Cu2MgSiSeSTe2 in Cm by PBEsol → heat of formation -0.4 eV atom⁻¹
PbGe3 in R-3m by MACE-MPA-0 (machine-learned potential) → heat of formation 0.2 eV atom⁻¹
SrCa3S4 in P4/mmm by PET-OMAD-S (machine-learned potential) → heat of formation -2.2 eV atom⁻¹
In2Ga2AlSb5 in R3m by HSE06 → heat of formation -0.2 eV atom⁻¹
Ga2Y3N5 in R3m by r2SCAN → heat of formation -1.1 eV atom⁻¹
ordered Cd0.6Zn0.4Se0.4Te0.6 in R3m by BEEF-vdW → heat of formation -0.5 eV atom⁻¹
Mg3CdSe4 in R-3m by r2SCAN → heat of formation -1.3 eV atom⁻¹
Ga3Al2P4Bi in R3m by HSE06 → heat of formation -0.4 eV atom⁻¹
ordered Sn0.4Si0.6 in R3m by rev-vdW-DF2 → heat of formation 0.2 eV atom⁻¹
LiLa2CuO2Te2 in P-4m2 by rMS-RPBEl → heat of formation -2.1 eV atom⁻¹
In4AsBi3 in R3m by rVV10 (remark: doubtful: it includes the strain energy of another functional's geometry) → heat of formation 0.0 eV atom⁻¹
Sc2HfN3 in Immm by HSE06 → heat of formation -2.1 eV atom⁻¹
Y2Ag in I4/mcm by rev-vdW-DF2 (remark: doubtful: it includes the strain energy of another functional's geometry) → heat of formation -0.2 eV atom⁻¹
Ta2GaGe in R3m by HSE06 → heat of formation -0.1 eV atom⁻¹
ScSeF in P4/nmm by SCAN (remark: doubtful: it includes the strain energy of another functional's geometry) → heat of formation -2.8 eV atom⁻¹
PdGe in P2_13 by LDA → heat of formation -0.4 eV atom⁻¹
LiAlI4 in I-4 by PET-OMAD-S+D3(BJ) (machine-learned potential) → heat of formation -1.1 eV atom⁻¹
T′-type La3Ni2O6 by r2SCAN → heat of formation -2.8 eV atom⁻¹
HfS in I4_1md by HSE06 (remark: doubtful: it includes the strain energy of another functional's geometry) → heat of formation -1.7 eV atom⁻¹
CaMgAl in P-62m by PBEsol → heat of formation -0.2 eV atom⁻¹
Ti2V2CN3 in Pm by r²SCAN+rVV10 (remark: doubtful: it includes the strain energy of another functional's geometry) → heat of formation -1.5 eV atom⁻¹
Sc3RuAg2 in P4/mmm by PET-OMat-S (machine-learned potential) → heat of formation -0.4 eV atom⁻¹
Ca3ZnAl3Sn2 in P-62m by optB88-vdW (remark: doubtful: it includes the strain energy of another functional's geometry) → heat of formation -0.5 eV atom⁻¹
Hf2P2Se in P-3m1 by AM05 (remark: doubtful: it includes the strain energy of another functional's geometry) → heat of formation -0.8 eV atom⁻¹